Ba4O3F2 [C2/m] | r2SCAN | bulk over shear modulus 2.73 | longitudinal sound speed 3.95 km/s | transverse sound speed 1.96 km/s | mean sound speed 2.20 km/s | Debye temperature 229 K | minimum lattice thermal conductivity 0.53 W/(m K)
Y3Ge2S [Immm] | r2SCAN | mean Bader basin volume (Y) 16.0 Å³ | mean Bader basin volume (Ge) 33.8 Å³ | mean Bader basin volume (S) 28.5 Å³
BaSrAuAl [R3m] | r²SCAN+rVV10 | quadrupole coupling size (Sr) 5.84 MHz | highest NQR line (Sr) 0.973 MHz | field gradient Vzz (Al) 2.06 ×10²¹ V/m² | field gradient's asymmetry (Al) 0.00 | quadrupole coupling size (Al) 7.32 MHz | highest NQR line (Al) 2.20 MHz
La3Ta2O2N5 [I4/mmm] | r2SCAN | distance to the next valence band 0.00 eV
Cs2AgCrBr6 [Fm-3m] | HSE06 | theoretical least direct gap 2.30 eV
CaUPd6 [P4/mmm] | r2SCAN | net moment 0.00 μB/atom
Li2CoSnO4 [C2] | r²SCAN+U | hole mass (along a) 2.0 m_e | hole mass (along b) 3.4 m_e | hole mass (normal to the ab plane) 34 m_e
Y3Ga4Al4 [Immm] | r2SCAN | interband ε2 (3 eV) 19 | interband ε2 (5 eV) 6.9